r2SCAN meta-GGA predicts that L12 Cu3Ag in Pm-3m has a formation energy per atom of 0.10 eV atom⁻¹.
GGA-PBEsol gives AlZr3 in Pmm2 a formation energy per atom of -0.19 eV atom⁻¹.
GGA-PBEsol predicts that S3SeSn6Te2 in C2/m, No. 12 has a formation energy per atom of -0.39 eV atom⁻¹.
PBEsol+D3 gives Ag2CuIn in F-43m (remark: doubtful: it includes the strain energy of another functional's geometry) a formation energy per atom of -0.08 eV atom⁻¹.